Simulation summary

| crystal | symmetry | functional | result |
|---|---|---|---|
| CsNaCeF6 | P-31c | r²SCAN | energy above the convex hull 48 meV/atom; cohesive energy (E_coh) 4.78 eV atom⁻¹; calculated density 3.40 g cm⁻³ |
| ζ-V2O5 | C2/m | r²SCAN+SOC | VB spin splitting 0.00 meV; α (VB spin splitting) 0.00 eV Å; SOC-induced conduction-band spin splitting 0.00 meV; conduction-band spin-splitting coefficient α 0.00 eV Å |
| Sr8SnBi5 | I-4 | r²SCAN+rVV10 | minimum strontium–bismuth bond distance d_min 3.36 Å; minimum strontium–tin bond distance d_min 3.48 Å |
| VCrGaN | P-3m1 | r²SCAN | vanadium 3d density of states at the Fermi energy per eV per vanadium atom 1.04; chromium 3d density of states at the Fermi energy per eV per chromium atom 0.99; gallium 4s density of states at the Fermi energy per eV per gallium atom 0.028; gallium 4p density of states at the Fermi energy per eV per gallium atom 0.14; nitrogen 2p density of states at the Fermi energy per eV per nitrogen atom 0.096 |
| MgBe2As2 | P-3m1 | r²SCAN | stiffness matrix element C11 180 GPa; stiffness matrix element C12 40.7 GPa; stiffness matrix element C13 32.9 GPa; stiffness matrix element C33 166 GPa; stiffness matrix element C44 34.4 GPa; stiffness matrix element C14 2.0 GPa |
| Zr10BSb6 | P-31m | r²SCAN | bulk modulus B_0 122 GPa |
| CuAsO4 | I-4 | r²SCAN shifted to the HSE06 gap | n(0) 2.26; high-frequency relative permittivity 5.13; real part of the complex refractive index at 589 nm 2.61; double refraction at long wavelengths 0.458; birefringence Δn at 589 nm 0.549; optical absorption edge at 1 μm⁻¹ (direct transitions only) 2.60 eV |
| HfPt2Au | Pmmn | r²SCAN | Im ε_inter at ħω = 0.5 eV 17; Im ε_inter at ħω = 0.75 eV 21; Im ε_inter at ħω = 1 eV 20; Im ε_inter at ħω = 1.25 eV 20; Im ε_inter at ħω = 1.5 eV 21; Im ε_inter at ħω = 2 eV 20 |
| Ba2CeFe2O6 | R-3m | HSE06 | calculated smallest direct band-gap energy E_g,dir 2.48 eV |
| ErFe4Ge2 | Pnnm | r²SCAN | average QTAIM atomic volume of Er 15.3 Å^3; average QTAIM atomic volume of Fe 12.9 Å^3; average QTAIM atomic volume of Ge 18.4 Å^3 |
| V(BF4)2 | C2/c | r²SCAN+U | electron effective mass for density of states calculations 8.2 m_0; 300 K effective density of conduction-band states N_C 5.9e+20 per cm³; energy of the next same-spin conduction band above the lowest conduction band 0.00 eV; exchange splitting between the conduction band minima of the two spin channels 0.94 eV; m_h* (DOS) 45 m_0; valence-band effective DOS at 300 K 7.6e+21 per cm³ |
| CrZnAl2 | P4/mmm | r²SCAN | Im ε_inter at ħω = 3 eV 14; Im ε_inter at ħω = 5 eV 13 |